Calculated properties

bare monoclinic HfO2(-111), surface Hf atom (bonded to 6 O, and to N of the adsorbate; 1.4 Å below the adsorbate-free surface's top heavy atom) beside intact adsorbed trisilylamine, coverage 0.76 per nm²; r²SCAN ΔSCF on r²SCAN+rVV10 geometries (remark: its lab check passed, but had no case like this; at best metastable, as a reacted form is lower; less sure for a transition metal in a compound); core-level Hf 4f7/2 binding-energy shift (relative to the substrate's own line): 0.01 eV; initial-state part of the Hf 4f7/2 shift (relative to the substrate's own line): 0.00 eV; final-state (screening) part of the Hf 4f7/2 shift (relative to the substrate's own line): 0.01 eV